| Formula | Space group | Case | Theory | Remark | Result |
|---|---|---|---|---|---|
| TaSiC<sub>2</sub> | P6<sub>3</sub>mc | - | DFT (PBEsol) | - | density 7.966 g/cm^3; ⟨d<sub>NN</sub>⟩ 1.954 angstrom; lattice constant a 3.188 angstrom; lattice parameter c 11.04 angstrom; Ta-site bond length averaged over the 4 nearest neighbours 2.068 angstrom |
| CsLuC2O6 | C2/c | -2% uniaxial strain along [100] | DFT (r2SCAN) | doubtful | hole effective mass m<sub>h</sub>* harmonically averaged over directions 2.980 m_0 |
| GaN | - | 2D slab | PET-OMAD-S (machine-learned potential) | - | mean 2D Young's modulus 105.3 N/m |
| InScO<sub>3</sub> | R3c | - | DFT (PBE) | - | atomic volume 12.6 Å³/atom |
| ReCs<sub>2</sub>Cl<sub>6</sub> | Fm-3m | - | DFT (r2SCAN) | - | calculated energy gap 1.89 eV |
| Zn<sub>2</sub>MgO<sub>3</sub> | P6<sub>3</sub>mc | +3% biaxial strain in the (10-10) plane, other dimensions held | CHGNet 0.3.0 (machine-learned potential) | - | strain energy per atom 16.43 meV per atom; avg. in-plane stress (+ = tension) 6.884 GPa |
| AsI<sub>3</sub> | R-3 | at 1 GPa | DFT (LDA) | - | average electron effective mass 0.35 m_0 |
| antiperovskite PdFe<sub>3</sub>N | - | - | DFT (PBEsol) | - | K<sub>0</sub> 217 GPa |
| HfGeO<sub>4</sub> | P-4m2 | on the lattice of HfSnO4 | DFT (PBE) | - | calculated lowest direct bandgap 0.343 eV |
| Zr6CN3 | R3 | +1.5% uniaxial strain along [0001] | DFT (LDA) | - | atomic volume 14.1 Å³/atom |
| antifluorite OsK<sub>2</sub>Br<sub>6</sub> | - | +1% uniaxial strain along [001] | RPBE | - | electronic DOS in a window of about ±0.2 eV centered on the Fermi energy 0.532 states/eV per atom; spin polarisation in the vicinity of the Fermi level -98.85 %; largest atomic spin magnetic moment 1.314 μ_B |
| ordered Cd<sub>0.5</sub>Zn<sub>0.5</sub>Te | R3m | - | DFT (PBEsol) | - | atomic volume 30.8 Å³/atom |
| TiWN2 | P4/mmm | - | SevenNet-l3i5 (machine-learned potential) | - | ΔH<sub>f</sub> -0.83 eV per atom |
| CrSi<sub>2</sub> | Fm-3m | - | PW91 | - | electronic DOS in a window of about ±0.2 eV centered on the Fermi energy 0.869 states/eV per atom; Fermi-surface average of v<sub>F</sub> 4.004 10⁵ m/s; spin polarisation in the vicinity of the Fermi level -11.39 %; largest atomic spin magnetic moment 2.327 μ_B; total-energy difference E − E_P6222 528.1 meV per atom |
| Mg<sub>3</sub>Se<sub>2</sub>Te | P3m1 | +1.5% biaxial strain in the (0001) plane, other dimensions held | hybrid DFT (HSE06) | - | calculated energy gap 2.54 eV |
| InBPAs | P222<sub>1</sub> | - | DFT (PBEsol) | - | configurational energy (Pm ordering taken as zero) -4.166 meV per atom |